{"formula": "(CH₃)₃CNH₂(ads) → (CH₃)₃CNH(ads) + H(ads) on TiN(100) with mixed N/Ti termination", "xc": "optB88-vdW//rev-vdW-DF2", "remark": "the same calculation in rev-vdW-DF2 missed its lab check", "activation barrier from the adsorbed reactant [eV]": 1.09, "energy of the transition state relative to the gas-phase reactant [eV]": -0.11}
{"formula": "B-doped wurtzite AlN with B on 16.7% of cation sites, confined to alternate (0001) planes", "case": "Al₄₀B₈N₄₈ supercell, cell relaxed to zero stress, no domain walls", "xc": "r²SCAN+rVV10", "remark": "not checked against measurements", "elastic constant C11 [GPa]": 399, "elastic constant C12 [GPa]": 136, "elastic constant C13 [GPa]": 115, "elastic constant C33 [GPa]": 411, "elastic constant C44 [GPa]": 129}
{"formula": "clean 2×1 reconstruction of Si(001), using a four-dimer slab cell", "case": "reaction GeH4(g) → GeH3* + H* (dissociative adsorption) at the two atoms of one dimer (bare Si and bare Si), in-plane supercell area 1.18 nm²", "xc": "rev-vdW-DF2//r²SCAN+rVV10", "remark": "r2SCAN+rVV10 missed its lab check on barriers", "activation barrier (from the adsorbed state) [eV]": 0.37, "transition-state energy (relative to the separated reactants) [eV]": -0.06, "reverse barrier [eV]": 2.08, "overall barrier (largest rise from any state to a later one) [eV]": 0.37}
{"formula": "uncovered (0001) face of ruthenium", "case": "O atom (in C4O4W; bonded to C, and to Ru of the surface; one of 2 alike) of the adsorbed product of the step W(CO)5* → W(CO)4* + CO* (earlier: W(CO)6 dissociates at its bond to CO), adsorbate coverage of 0.99 per nm²", "xc": "PBEsol ΔSCF on r²SCAN+rVV10 geometries", "remark": "its lab check passed, but had no case like this; the product may have lower forms", "core-level O 1s binding energy (from the Fermi level, calibrated to one measured line) [eV]": 531.13}